Computed values

When a (110)-oriented film of Ta2W (~9 Å slab cut parallel to {611} of the cubic parent structure, with Mn occupying the outermost W sites) is calculated with r2SCAN, the calculated bandgap energy is 0.00 eV.

We ran HSE06 on AgCu2In2Sn in P-4m2 and found that its calculated bandgap energy is 0.00 eV.

We ran WC on Ba2LaO6Ta in C2/m and found that its calculated bandgap energy is 3.54 eV.

When the (100) surface plane of Cl2F2Fr2Hg in I4/mmm (9.9 Å thick layer) is calculated with HISS, the calculated bandgap energy is 4.67 eV.